Calculations on AlMe2Cl adsorbed on β-Si3N4(0001) with 6.0 Cl and 6.0 NH per nm² (coverage 0.67 per nm², intact) with r²SCAN+rVV10 (remark: not checked against measurements; at best metastable, as a reacted form is lower in r2SCAN+rVV10) yield an adsorption energy relative to ½ [AlMe2Cl]2 of 0.29 eV.
With HISS, we obtain for F interstitial in 2:2:1 (In:Ga:Zn) amorphous In-Ga-Zn oxide (fluoride bridging three In atoms when the charge is -1, In–F bonds 2.19 Å, 2.25 Å and 2.56 Å long, EF at the conduction band bottom, F chemical potential taken from ½F2) (remark: a learned potential made the glass; not checked against measurements; one site in one model; includes a lasting rearrangement of the glass) an E_f (q = -1) of -4.04 eV.
With HSE06 on r²SCAN+rVV10 geometries, we obtain for Ce-substituted Pca2₁ ZrO2, 6.25% of cation sites ((111)-oriented film at -2% epitaxial strain, biaxial, one Zr30Ce2O64 special quasirandom structure, uniform switching through the t-phase) (remark: not checked against measurements) a polarization switching barrier of 27.6 meV per formula unit.
Calculations on polar orthorhombic (Pca21) HfO2 with Ta on 12.5% of the cation sites and N on 6.25% of the anion sites (zero stress, single Hf28Ta4O60N4 SQS, single domain, axis 1 ∥ long axis, axis 3 ∥ P (fluorite reference)) with LDA (remark: not checked against measurements) yield an elastic modulus C44 of 95 GPa, an elastic modulus C55 of 102 GPa and an elastic modulus C66 of 144 GPa.
Calculations on gaseous Ir(hfac) (name: (hexafluoroacetylacetonato)iridium) with B2GP-PLYP-D3(BJ)//ωB97X-D3(BJ) (remark: not checked against measurements) yield a first vertical ionization energy of 8.14 eV, a first adiabatic ionization energy of 8.08 eV, an adiabatic electron affinity of 1.47 eV and a vertical photodetachment energy of the anion of 1.89 eV.
With harmonic transition-state theory on rev-vdW-DF2, we obtain for the reaction Ti(CH3NCH2)(N(CH3)2)* → Ti(N(CH3)2)* + CH3NCH2* on Al-terminated γ-TiAl(110) (remark: this method missed its lab check on barriers) a 200 °C forward rate constant, log10(k/s⁻¹) of -5.6, a 300 °C forward rate constant, log10(k/s⁻¹) of -2.3, a 400 °C forward rate constant, log10(k/s⁻¹) of -0.1 and a log10 of the site-normalized backward rate constant in s⁻¹ at unit coverages, 300 °C of 7.4.
Calculations on a surface O atom (bonded to H and 2 Zn; donating an H bond to O; 0.2 Å above the adsorbate-free surface's top heavy atom; one of 2 alike) beside the adsorbed product of the step OH* + MeSO3H → O3SMe* + H2O on hydroxylated (0001) slab of wurtzite ZnO (bridging OH: 5.6 nm⁻²) (θ = 0.92 nm⁻²) with r²SCAN+rVV10 (remark: the slab has an unscreened polarization field; the product may have lower forms) yield a d(O–H) of 0.96 angstrom, a minimum O–Zn bond length of 1.99 angstrom, a longest O–Zn bond length of 2.10 angstrom and a hydrogen-bond distance from the donated H to the O acceptor of 2.01 angstrom.
With r²SCAN+rVV10, we obtain for the reaction O-Co(C5H5)* + H2O + H2O → O-Co(OH)* + CpH + H2O (co-reactant's ligand exchange; following O-H* + CoCp2 → O-Co(C5H5)* + CpH; the grafted Co is bonded to one O and one OH of the surface) on hydroxylated α-cristobalite SiO2(101) with 4.9 single silanols per nm² (surface supercell of 1.63 nm²) (remark: the reference surface isn't in its lowest form; the reference surface relaxed to a lower form) a zero-point energy correction to the activation energy from the adsorbed state of -0.10 eV, a ZPE contribution to the saddle-point energy relative to the separated reactants of 0.10 eV, a zero-point correction to the co-adsorption energy of both molecules before reaction of 0.21 eV and a ZPE contribution to the overall reaction energy, with reactants and products both at infinite separation of 0.04 eV.
With HSE06 on r²SCAN geometries, we obtain for an O atom (bonded to 1 In, 2 Ga and 1 Zn; 2.80 Å from the defect) at an O vacancy (charge +2; the missing O was bonded to 2 In and 1 Ga; nearest metals In at 2.2 Å, Ga at 2.7 Å, Zn at 2.7 Å, In at 2.7 Å and Zn at 3.0 Å) in amorphous oxide with a metal composition of In:Ga:Zn = 2:1:1 (remark: such values missed their lab check; a learned potential made the glass) a ¹⁷O quadrupole coupling constant (C_Q) of 3.10 MHz.
With PBEsol, we obtain for a perovskite cell of 8 CaTiO3 units with co-substitution of 1 Ti by Ga and 1 O by F (lowest-energy configuration found, zero stress, space group P1, pseudocubic axes with a ≤ b ≤ c) (remark: not checked against measurements) a lattice parameter a of 3.787 angstrom, a b of 3.802 angstrom, a lattice parameter c of 3.836 angstrom, a volume per formula unit of 55.21 Å³, an average bond angle at anions shared by neighboring octahedra of 153.2 degrees and a maximum absolute deviation of the lattice angles α, β, γ from 90° of 1.2 degrees.
With r²SCAN on r²SCAN+rVV10 geometries, we obtain for the reaction Ca-O + H2O → Ca-OH + H-O of one molecule with one Ca-O bond in amorphous CaMgSi2O6 (at one 2.45 Å bond picked for a low transition state and for a low product, with the attacked Ca bonded to 5 O, and the leaving O to 1 Si, 1 Mg and 1 Ca at angles of 98° and 137° to the bond) (remark: the same calculation in r2SCAN+rVV10 missed its lab check on reaction energies; a learned potential made the glass; other bonds change too; the search is unsure in glasses with a metal) a product-state energy with the free molecule plus empty glass as the zero of energy (negative = more stable) of -0.99 eV.
With ωB97M-V/SMD//B3LYP-D4, we obtain for the intermediate in the aqueous cleavage of the Ge-O bond of Ge(OH)2F-OSiH3 (a cluster model of SiGe's oxide) by OH⁻ (3 further explicit waters, etchant at 1 mol/L, associative path; at this point: adduct) a Wiberg bond order (WBO) of the germanium–oxygen bond to the leaving group of 0.56, a q_IAO(central Ge) of 1.75 e and a partial charge on the leaving oxygen from intrinsic atomic orbital analysis of -1.00 e.
With PBE0-D3(BJ)//ωB97X-D3(BJ), we obtain for the gas-phase dissociative ionization e⁻ + AlMe(OtBu) → Al(OtBu)⁺ + CH3 + 2 e⁻ (remark: not checked against measurements) a reaction threshold energy from thermochemistry at 0 K of 9.87 eV.
With PBEsol, we obtain for SrAg5 [P6/mmm, no. 191] a lattice parameter a of 5.626 angstrom and a lattice parameter c of 4.5636 angstrom. In the lab, it shows a = 5.67, c = 4.62 Å (hexagonal, x-ray diffraction).
With rev-vdW-DF2//r²SCAN+rVV10, we obtain for bis(ethylcyclopentadienyl)ruthenium adsorbed on a full inhibitor layer of ethanol (bound by EtOH + OH* → C2H5O* + H2O; 5.9 per nm²) on amorphous HfO2 with 6.7 OH per nm² (1.19 nm² cell) (remark: not checked against measurements; one patch of a glass that a learned potential made) an E_ads of the molecule (negative = bound) of -0.71 eV.
With optB88-vdW//rev-vdW-DF2, we obtain for the reaction Ru(EtCp)(dmpd)* + H* → Ru(dmpd)* + EtCpH* on Ru(0001) precovered with 10.1 H per nm² (1.59 nm² cell, EtCpH: 1-ethylcyclopentadiene, dmpd: 2,4-dimethylpentadienyl) (remark: the same calculation in rev-vdW-DF2 missed its lab check on clean surfaces' barriers; the search may have missed a lower arrangement of the layer; the clean surface's value is doubtful; only an estimate, as no saddle converged; the clean surface's cell may differ in width; it binds differently on the clean surface) a TS energy shift, covered minus clean surface, gas-referenced of 0.89 eV.
With rev-vdW-DF2, we obtain for CH2CHCH on Al-terminated θ-CuAl2(001) a net atoms-in-molecules (AIM) charge of the adsorbate of -1.59 e, an adsorbate-induced work function change, one adsorbate per 1.46 nm² of -0.20 eV and an upper end of the adsorbate's harmonic vibrational spectrum of 3068 cm^-1.
With HSE06 at r²SCAN's lattice, we obtain for a defect pair of an O-for-N substitution and a missing Al atom (O_N–v_Al) in 2H-AlN (charge state -2, Cs symmetry) a mean O–Al distance (defect O to 3 Al neighbours) of 1.821 angstrom.
Calculations on butanal adsorbed on TiN(111), with a full layer of O in the places of the next N (1.08 intact molecules per nm²) with r²SCAN+rVV10 (remark: an idealized termination; a bond of the surface opens) yield a shortest interfacial O-Ti bond, adsorbate O to substrate Ti of 1.95 angstrom, a largest change in C-O bond length on adsorption of 0.052 angstrom, a largest change in carbon-carbon bond length on adsorption of 0.039 angstrom and a largest change in C-H bond length on adsorption of -0.019 angstrom.
Calculations on an O atom (bonded to 3 Al at 1.76 to 1.98 Å; 2.6 Å from the defect's centre; 2.0 Å into the amorphous Al2O3 from the interface) at interstitial H (charge +1; 1.5 Å into the amorphous Al2O3 from the interface) in a stack of orthorhombic Hf0.5Zr0.5O2(100) on amorphous Al2O3 with HSE06 (remark: one small model of the interface; the alloy is an ordered stand-in) yield an IAO partial charge on O in the ground state of -0.90 e.
Calculations on F on C's site next to a vacancy of C in 4H-SiC [P63mc] (4H polytype, charge -1, C1 symmetry, atom: the defect's F, with 1 Si as neighbours) with PBEsol at r²SCAN's lattice yield a largest wavenumber from the one-atom partial Hessian (rest of the lattice frozen) of 606 cm^-1.
Calculations on HCl adsorbate on a clean InP(110) substrate (0.68 intact molecules per nm²) with r²SCAN+rVV10 (remark: at best metastable, as a reacted form is lower in r2SCAN+rVV10) yield a net QTAIM charge of the adsorbate of 0.02 e and a vacuum level shift upon adsorption of -0.28 eV.
Calculations on a vacancy of O next to a vacancy of Si in HfSiO4 [I41/amd] (charge -1, spin 1/2, about C1 symmetry, nucleus: Hf with 8 O at 1.92 to 2.37 Å, 4.48 Å from the atom with the most spin) with r²SCAN on HSE06 geometries (remark: this charge is never the stable one) yield a spin density integrated over the atom's Voronoi cell of 0.003 electrons.
Calculations on vacancy-assisted diffusion of substitutional As on N sites in c-BN (path: the lowest for long-range travel, charge +1) with PBEsol (remark: not checked against measurements) yield a migration energy ΔEm of 6.87 eV, a migration volume (positive if pressure raises the barrier) of 3.6 Å³, a strain derivative of the migration barrier for biaxial strain in the (001) plane (tensile positive), minimum over orientations of -368 meV/%, a biaxial strain sensitivity of the activation energy for migration, (001) plane, tension positive, signed maximum over orientations of 232 meV/%, a lowest (signed) strain coefficient of the migration energy among orientations, under uniaxial tension along [110] of -246 meV/% and a maximum strain derivative of the migration barrier over orientations, uniaxial stress along [110] (tensile strain positive) of 139 meV/%.
With PBEsol ΔSCF on HSE06 geometries, we obtain for a C atom (bonded to 4 Si at 1.86 to 1.88 Å; 3.1 Å from the defect's centre; 5.3 Å into the 4H-SiC from the interface) at a C vacancy (charge 0; 3.8 Å into the 4H-SiC from the interface) in a stack of SiO2 on (11-20) 4H-SiC (remark: atoms' shifts narrowly missed their lab check; one small model of the interface) a C 1s core-level shift (CLS) referenced to the average binding energy inside the 4H-SiC with the defect absent of -0.12 eV, an initial-state contribution to the C 1s core-level shift relative to the mean line position inside defect-free 4H-SiC of -0.07 eV and a screening term in ΔEB(C 1s), with the mean line inside the defect-free 4H-SiC taken as zero of -0.05 eV.
Calculations on CH2CH2I adsorbed on Ir(111) with RPBE//rev-vdW-DF2 (remark: the same calculation in rev-vdW-DF2 missed its lab check) yield a formation energy w.r.t. CH4(g) + HI(g) + H2(g) of 1.79 eV.
Calculations on P21/c ZrO2 with 18.8% of the cations replaced by Cr, charge-balanced by O vacancies at 4.69% site concentration (fully relaxed Zr26Cr6O61 supercell, one special quasi-random structure) with r²SCAN+rVV10 (remark: not checked against measurements) yield a tr(ε∞)/3 of 5.00.
Calculations on B on O's site in ferroelectric LiNbO3 [R3c] with HSE06 (remark: a further charge may be stable) yield a most positive stable charge state of 5 e and a q_min (lowest stable charge state) of -3 e.
With PBEsol on r²SCAN geometries, we obtain for an excess Mg atom in non-crystalline TiSi (largest-void insertion with ionic relaxation, mean of the per-site values) (remark: not checked against measurements; a learned potential made the glass) a solution energy referenced to bulk Mg of 1.15 eV.
Calculations on a single Au adatom on bare α-Al2O3(0001) with HSE06+D3(BJ)//r²SCAN+rVV10 (remark: the same calculation in r2SCAN+rVV10 missed its lab check on metal adatoms) yield an adsorption energy relative to the free atom (negative = bound) of -0.961 eV.
Calculations on the etch step (*Si)GeF3 + HF(g) → *SiH + GeF4(g) (HF breaking the last Ge-Si back bond) on Si(111), with one H on each top Si atom (1.15 nm² cell) with r²SCAN+rVV10 (remark: its k-points omit Γ, so the gap may be too wide) yield an energy of the highest occupied state of the initial slab, referenced to vacuum of -5.98 eV, a vacuum-referenced lowest unoccupied eigenvalue of the slab prior to the step of -4.55 eV and an E_HOMO − E_vac of the slab (after the step, any gaseous product desorbed) of -5.05 eV.
With B3LYP-D4/C-PCM, we obtain for the second intermediate in the aqueous cleavage of the Ga-O bond of [Ga(OH)3-OSi(OH)3]⁻ (a cluster model of a silicate of Ga) by HF with H3O⁺ (3 further explicit waters, etchant at 1 mol/L, its parts already together, a path on which the metal first binds the new group; at this point: with the bond whole and a new group other than water on the metal) a Ga(central)–O(leaving) bond length of 2.045 angstrom, a gallium–fluorine distance in the new bond of 1.840 angstrom and a ∠(new ligand–central atom–leaving group) of 91 degrees.